Computed values

| formula | system | theory | remark | result |
|---|---|---|---|---|
| Ge(100)-(2×1), with one H on each dimer atom | etch step (*Ge)2(*GeH)GeH + H2(g) → (*Ge)2GeH2 + *GeH2 (H2 breaking the Ge-Ge dimer bond), 1.28 nm² cell | transition-state theory on HSE06-D3(BJ)//r2SCAN+rVV10 with a ωB97M-V cluster correction | r2SCAN+rVV10 missed its lab check on barriers | base-10 logarithm of the reaction rate in s⁻¹ per unoccupied site, starting from the gaseous reactant at 1 Torr and 25 °C -29.0; base-10 logarithm of the reaction rate in s⁻¹ per unoccupied site, starting from the gaseous reactant at 1 Torr and 250 °C -14.1; base-10 logarithm of the reaction rate in s⁻¹ per unoccupied site, starting from the gaseous reactant at 1 Torr and 600 °C -6.1 |
| rutile-phase TiO2 containing 1 Al in place of Ti and 1 F in place of O per 8 formula units | (110) film with in-plane lattice fixed to IrO2, most favorable arrangement found, space group Cm, No. 8, a ≤ b in the ideal rutile frame | PBEsol on r2SCAN+rVV10 geometries | this method missed its lab check | ε_∞,aa 6.51; ε_∞ (E ∥ b) 6.51; high-frequency dielectric constant along c 6.76 |
| isolated neutral Li–Xe atom pair | lowest state found, a positive value means Xe is the positive end of the dipole | scalar-relativistic r2SCAN | - | dipole moment at a separation of 0.1 Å -0.54 D; dipole moment at a separation of 0.125 Å 1.41 D; dipole moment at a separation of 0.15 Å 2.14 D; dipole moment at a separation of 0.2 Å 1.84 D; dipole moment at a separation of 0.25 Å 1.77 D; dipole moment at a separation of 0.3 Å 2.15 D |
| bare RuAl(110) | N atom (bonded to H and 2 C, and to Al of the surface) of intact adsorbed pyrrole, coverage 1.00 per nm² | PBEsol ΔSCF on r2SCAN+rVV10 geometries | its lab check passed, but had no case like this | N 1s core-electron binding energy (CEBE) from E_F on a scale anchored to one measured line 399.72 eV |